DFT results

Compound & Space group & Theory & Result \\
\hline
ordered Sn₀.₅Ge₀.₂₅Si₀.₂₅ & P3m1 & GFN1-xTB (tight binding) & elastic constant C44 17.80 GPa; Poisson's ratio (Hill average) 0.348; Vickers hardness (empirical estimate) 2.868 GPa; longitudinal speed of sound in a polycrystal 4.026 km/s; transverse speed of sound in a polycrystal 1.946 km/s; elastic Debye temperature 214.5 K \\
Mg2La3Ag & P4/mmm & PET-OMat-S (machine-learned potential) & elastic constant C44 26.03 GPa; Poisson's ratio (Hill average) 0.310; longitudinal speed of sound in a polycrystal 3.326 km/s; transverse speed of sound in a polycrystal 1.746 km/s; elastic Debye temperature 186.8 K \\